crystal & symmetry & method & result & experimental value \\
\hline
AuCu I & - & mBEEF & density of states within about 0.2 eV of the Fermi level 0.261 states/eV per atom; mean Fermi velocity 10.01 10⁵ m/s & - \\
rock-salt zinc sulphide & - & r2SCAN & formation energy -0.67 eV/atom & ZnS (zincblende, F-43m): formation enthalpy = -206 kJ/mol (298.15 K) \\
Sn$_{3}$SiS$_{4}$Se$_{4}$ & P2/m & r2SCAN+rVV10 & calculated smallest direct gap 1.250 eV & - \\
SrSiOSe$_{2}$ & P2$_{1}$2$_{1}$2$_{1}$ & r2SCAN & mean electron effective mass 0.59 m_e & - \\